Computed values

[SevenNet-0 (machine-learned potential)] Zn2HfSnO6 in R3: mean atomic volume = 11.8 Å³ per atom
[DFT (LDA)] TaP in Fm-3m: mean atomic volume = 15.5 Å³ per atom
[DFT (LDA)] Cu4PbGeS4Se2 in Cm: mean atomic volume = 19.5 Å³ per atom
[DFT-r2SCAN] HfNbC2 in P4/mmm: mean atomic volume = 11.8 Å³ per atom